harmonic transition-state theory on optB88-vdW//rev-vdW-DF2 predicts that the loss of one H atom from adsorbed CH3CH2C(O)CHCHC to the Rh(211) surface, leaving CH3CHC(O)CHCHC* and H* (remark: the same calculation in rev-vdW-DF2 missed its lab check on barriers) has a log10(kf/s⁻¹) at 200 °C of 8.5, a log10(kf/s⁻¹) at 300 °C of 9.4, a log10(kf/s⁻¹) at 400 °C of 10.0 and a log10(k_rev/s⁻¹) at 300 °C, per site at unit coverages of 7.0.

harmonic transition-state theory on rev-vdW-DF2 gives the elementary step *EtCp → *cyclo[C(CHCH3)CHCHCHCH] + *H over Ni(111) (remark: this method missed its lab check on barriers) a log10(kf/s⁻¹) at 200 °C of 10.4, a log10(kf/s⁻¹) at 300 °C of 10.8, a log10(kf/s⁻¹) at 400 °C of 11.1 and a log10(k_rev/s⁻¹) at 300 °C, per site at unit coverages of 7.6.

harmonic transition-state theory on optB88-vdW//rev-vdW-DF2 predicts that the reaction Ir(EtCp)* + H* → Ir* + EtCpH* on Al/Ir-terminated IrAl(110) (EtCpH: 1-ethylcyclopentadiene) (remark: the same calculation in rev-vdW-DF2 missed its lab check on barriers; a much lower path may exist; DFT didn't follow the whole path) has a lg(kf/s⁻¹) at 200 °C, site-normalised, unit coverages of -10.3, a lg(kf/s⁻¹) at 300 °C, site-normalised, unit coverages of -6.4, a lg(kf/s⁻¹) at 400 °C, site-normalised, unit coverages of -3.7 and a log10(k_rev/s⁻¹) at 300 °C, per site at unit coverages of 5.8.

harmonic transition-state theory on optB88-vdW//rev-vdW-DF2 gives the elementary step Si3H8* → SiH3SiH2* + SiH3* on Si-terminated IrSi(011) (b < a < c setting) (remark: the same calculation in rev-vdW-DF2 missed its lab check on barriers; it probably has a faster way to split; only an estimate, as no saddle converged) a log10(kf/s⁻¹) at 200 °C of 8.6, a log10(kf/s⁻¹) at 300 °C of 9.1, a log10(kf/s⁻¹) at 400 °C of 9.4 and a log10 of the probability of reaction per surface impingement from the gas at 300 °C of -2.4.

harmonic transition-state theory on optB88-vdW//rev-vdW-DF2 predicts that the reaction SiH2Cl2* → SiHCl2* + H* on Si-terminated CoSi2(111) precovered with 6.3 CH2CHCH2 per nm² (1.12 nm² cell) (remark: the same calculation in rev-vdW-DF2 missed its lab check on clean surfaces' barriers; the surface itself rearranges; the search may have missed a lower arrangement of the layer; the barrier may be too low, as DFT didn't follow the whole path; a lower path may have been missed) has a log10(kf/s⁻¹) at 200 °C of -9.1, a log10(kf/s⁻¹) at 300 °C of -5.5, a log10(kf/s⁻¹) at 400 °C of -2.9 and a log₁₀ of the reaction probability per gas-surface collision at 300 °C, without blocking by the layer of -16.6.

harmonic transition-state theory on r2SCAN+rVV10//rev-vdW-DF2 predicts that SiCl(CH3)3(ads) → SiCl(CH3)2(ads) + CH3(ads) on Co(0001) (remark: the same calculation in rev-vdW-DF2 missed its lab check on barriers; the path may rise further; only an estimate, as no saddle converged; further bonds break past the saddle) has a log10(kf/s⁻¹) at 200 °C of 1.9, a log10(kf/s⁻¹) at 300 °C of 3.6, a log10(kf/s⁻¹) at 400 °C of 4.8, a log10(k_rev/s⁻¹) at 300 °C, per site at unit coverages of -1.2 and a log10 of the probability of reaction per surface impingement from the gas at 300 °C of -6.9.

harmonic transition-state theory on r2SCAN+rVV10//rev-vdW-DF2 gives the PtF4* → PtF3* + F* step on the Si-terminated PtSi(011) slab (axes b < a < c) (remark: the same calculation in rev-vdW-DF2 missed its lab check on barriers; further bonds break past the saddle) a log10(kf/s⁻¹) at 200 °C of 11.4, a log10(kf/s⁻¹) at 300 °C of 11.7, a log10(kf/s⁻¹) at 400 °C of 11.9 and a log10(k_rev/s⁻¹) at 300 °C, per site at unit coverages of -2.8.

harmonic transition-state theory on optB88-vdW//rev-vdW-DF2 predicts that cyclo[C(CH(CH3)2)CH2CH2CH(CH3)CHCH]* → cyclo[C(CH(CH3)2)CH2CH2C(CH3)CHCH]* + H* on Ru(10-15) (remark: the same calculation in rev-vdW-DF2 missed its lab check on barriers) has a log10(kf/s⁻¹) at 200 °C of 11.1, a log10(kf/s⁻¹) at 300 °C of 11.5, a log10(kf/s⁻¹) at 400 °C of 11.9 and a log10(k_rev/s⁻¹) at 300 °C, per site at unit coverages of 7.0.

harmonic transition-state theory on RPBE//rev-vdW-DF2 gives the reaction CHOH* → HCO* + H* on W(110) a log10(kf/s⁻¹) at 200 °C of 8.0, a log10(kf/s⁻¹) at 300 °C of 8.9, a log10(kf/s⁻¹) at 400 °C of 9.5 and a log10(k_rev/s⁻¹) at 300 °C, per site at unit coverages of -4.2.

harmonic transition-state theory on optB88-vdW//rev-vdW-DF2 gives the dissociation step cyclo[CH(SiH3)CHCHCHCH]_ads → Cp_ads + SiH3_ads on a δ-Ni2Si(100) slab terminated by Ni (bulk cell axes b < a < c) (remark: the same calculation in rev-vdW-DF2 missed its lab check on barriers; it probably has a faster way to split) a log10(kf/s⁻¹) at 200 °C of 2.1, a log10(kf/s⁻¹) at 300 °C of 4.2, a log10(kf/s⁻¹) at 400 °C of 5.8, a log10(k_rev/s⁻¹) at 300 °C, per site at unit coverages of 1.2 and a log10 of the probability of reaction per surface impingement from the gas at 300 °C of 0.0.

harmonic transition-state theory on optB88-vdW//rev-vdW-DF2 predicts that Mo–CH2CHCH2 bond cleavage in adsorbed Mo(CH2CHCH2), giving Mo* + CH2CHCH2*, on Mo(110) (remark: the same calculation in rev-vdW-DF2 missed its lab check on barriers) has a log10(kf/s⁻¹) at 200 °C of 7.0, a log10(kf/s⁻¹) at 300 °C of 8.0, a log10(kf/s⁻¹) at 400 °C of 8.6 and a log10(k_rev/s⁻¹) at 300 °C, per site at unit coverages of 6.6.

harmonic transition-state theory on rev-vdW-DF2 gives the reaction cyclo[CH(SiI)CHCHCHCH]* → (Cp)* + SiI* on Co/Si-terminated CoSi(100) (remark: this method missed its lab check on barriers) a log10(kf/s⁻¹) at 200 °C of 5.1, a log10(kf/s⁻¹) at 300 °C of 6.8, a log10(kf/s⁻¹) at 400 °C of 7.9 and a log10(k_rev/s⁻¹) at 300 °C, per site at unit coverages of 6.9.

harmonic transition-state theory on RPBE//rev-vdW-DF2 gives the NiSi(010) surface step CH3NH2(ad) → CH2NH2(ad) + H(ad) (Ni/Si-terminated, cell edges b < a < c) a log10(kf/s⁻¹) at 200 °C of -2.3, a log10(kf/s⁻¹) at 300 °C of 0.2, a log10(kf/s⁻¹) at 400 °C of 2.0, a log10(k_rev/s⁻¹) at 300 °C, per site at unit coverages of -1.3 and a log10 of the probability of reaction per surface impingement from the gas at 300 °C of -10.8.

harmonic transition-state theory on optB88-vdW//rev-vdW-DF2 gives CH3CHCH2(ads) → CH3CHCH(ads) + H(ads) on Al3Sc(111) with mixed Al/Sc termination (remark: the same calculation in rev-vdW-DF2 missed its lab check on barriers) a log10(kf/s⁻¹) at 200 °C of 4.9, a log10(kf/s⁻¹) at 300 °C of 6.4, a log10(kf/s⁻¹) at 400 °C of 7.4, a log10(k_rev/s⁻¹) at 300 °C, per site at unit coverages of 4.6 and a log10 of the probability of reaction per surface impingement from the gas at 300 °C of -4.0.

harmonic transition-state theory on optB88-vdW//rev-vdW-DF2 gives the reaction Al(Me-amd)(C2H5)2* → Al(Me-amd)(C2H5)* + C2H5* on Al-terminated RuAl(100) (Me-amd: N,N'-dimethylacetamidinate) (remark: the same calculation in rev-vdW-DF2 missed its lab check on barriers) a log10(kf/s⁻¹) at 200 °C of 6.8, a log10(kf/s⁻¹) at 300 °C of 7.7, a log10(kf/s⁻¹) at 400 °C of 8.4, a log10(k_rev/s⁻¹) at 300 °C, per site at unit coverages of 5.4 and a log10 of the probability of reaction per surface impingement from the gas at 300 °C of 0.0.

harmonic transition-state theory on r2SCAN+rVV10//rev-vdW-DF2 predicts that the reaction C2H5* → CH3* + CH2* on N/Ti-terminated TiN(100) (remark: the same calculation in rev-vdW-DF2 missed its lab check on barriers) has a log10(kf/s⁻¹) at 200 °C of -15.0, a log10(kf/s⁻¹) at 300 °C of -10.2, a log10(kf/s⁻¹) at 400 °C of -6.9 and a log10(k_rev/s⁻¹) at 300 °C, per site at unit coverages of -0.4.

harmonic transition-state theory on r2SCAN+rVV10//rev-vdW-DF2 gives the reaction CH3CH2CH2* → CH3CH2CH* + H* on Si-terminated HfSi(210) (axes b < c < a) (remark: the same calculation in rev-vdW-DF2 missed its lab check on barriers) a log10(kf/s⁻¹) at 200 °C of 7.0, a log10(kf/s⁻¹) at 300 °C of 8.0, a log10(kf/s⁻¹) at 400 °C of 8.7 and a log10(k_rev/s⁻¹) at 300 °C, per site at unit coverages of 3.7.

harmonic transition-state theory on RPBE//rev-vdW-DF2 predicts that SiBr3(a) → SiBr2(a) + Br(a) on the Si-terminated (111) face of TiSi2, Strukturbericht C54 has a log10(kf/s⁻¹) at 200 °C of 12.0, a log10(kf/s⁻¹) at 300 °C of 12.1, a log10(kf/s⁻¹) at 400 °C of 12.2 and a log10(k_rev/s⁻¹) at 300 °C, per site at unit coverages of 11.0.

harmonic transition-state theory on optB88-vdW//rev-vdW-DF2 predicts that Al(CH3)2ClF* ⟶ Al(CH3)2Cl* + F* at the Al-terminated (110) facet of γ-phase TiAl (remark: the same calculation in rev-vdW-DF2 missed its lab check on barriers) has a log10(kf/s⁻¹) at 200 °C of 0.9, a log10(kf/s⁻¹) at 300 °C of 3.1, a log10(kf/s⁻¹) at 400 °C of 4.7 and a log10(k_rev/s⁻¹) at 300 °C, per site at unit coverages of 8.3.

harmonic transition-state theory on RPBE//rev-vdW-DF2 predicts that the loss of one O atom from adsorbed CH3C(CH3)NC(CH3)(O)O to the Cu(111) surface, leaving CH3C(CH3)NC(CH3)O* and O* has a log10(kf/s⁻¹) at 200 °C of 10.9, a log10(kf/s⁻¹) at 300 °C of 11.2, a log10(kf/s⁻¹) at 400 °C of 11.5 and a log10(k_rev/s⁻¹) at 300 °C, per site at unit coverages of 13.1.

harmonic transition-state theory on optB88-vdW//rev-vdW-DF2 predicts that bond scission in adsorbed NHNH to give 2 NH* on Ir(211) (remark: the same calculation in rev-vdW-DF2 missed its lab check on barriers) has a log10(kf/s⁻¹) at 200 °C of 1.8, a log10(kf/s⁻¹) at 300 °C of 3.7, a log10(kf/s⁻¹) at 400 °C of 5.0, a log10(k_rev/s⁻¹) at 300 °C, per site at unit coverages of -7.1 and a log10 of the probability of reaction per surface impingement from the gas at 300 °C of 0.0.

harmonic transition-state theory on r2SCAN+rVV10//rev-vdW-DF2 gives splitting of chemisorbed Al(C2H5)I2 into adsorbed Al(C2H5)I and an iodine adatom on Al-terminated θ-CuAl2(001) (remark: the same calculation in rev-vdW-DF2 missed its lab check on barriers) a log10(kf/s⁻¹) at 200 °C of 10.6, a log10(kf/s⁻¹) at 300 °C of 11.0, a log10(kf/s⁻¹) at 400 °C of 11.2, a log10(k_rev/s⁻¹) at 300 °C, per site at unit coverages of 10.1 and a log10 of the probability of reaction per surface impingement from the gas at 300 °C of 0.0.

harmonic transition-state theory on r2SCAN+rVV10//rev-vdW-DF2 gives the reaction Sc(Cp)* + H* → Sc* + CpH* on Sc/Si-terminated ScSi(010) (axes c < a < b) (remark: the same calculation in rev-vdW-DF2 missed its lab check on barriers; the program warned about an electronic state; the saddle is only one stage's, and another may be higher; DFT didn't follow the whole path) a lg(kf/s⁻¹) at 200 °C, site-normalised, unit coverages of -12.4, a lg(kf/s⁻¹) at 300 °C, site-normalised, unit coverages of -8.0, a lg(kf/s⁻¹) at 400 °C, site-normalised, unit coverages of -4.9 and a log10(k_rev/s⁻¹) at 300 °C, per site at unit coverages of 10.5.

harmonic transition-state theory on r2SCAN+rVV10//rev-vdW-DF2 gives the reaction SiClI3* → SiClI2* + I* on Si-terminated Mo3Si(110) (remark: the same calculation in rev-vdW-DF2 missed its lab check on barriers; the barrier may be too low, as DFT didn't follow the whole path) a log10(kf/s⁻¹) at 200 °C of 10.6, a log10(kf/s⁻¹) at 300 °C of 11.0, a log10(kf/s⁻¹) at 400 °C of 11.2, a log10(k_rev/s⁻¹) at 300 °C, per site at unit coverages of 5.7 and a log10 of the probability of reaction per surface impingement from the gas at 300 °C of 0.0.